Simulation summary

[r2SCAN+D3(BJ)] HfTaSe2Te2 [No. 12]: mean interlayer spacing ⟨d⟩ = 6.554 angstrom
[HSE06+D3] ScSb3Se4Te2 [Pm]: mean interlayer spacing ⟨d⟩ = 9.877 angstrom
[HSE06+D3] Sb6SeTe8 [C2/m]: mean interlayer spacing ⟨d⟩ = 10.21 angstrom
[r2SCAN+rVV10] HgPH3 [No. 11], two-dimensional (2D) nanosheet, 2 layers thick (remark: doubtful: two programs disagree under rVV10): mean interlayer spacing ⟨d⟩ = 5.826 angstrom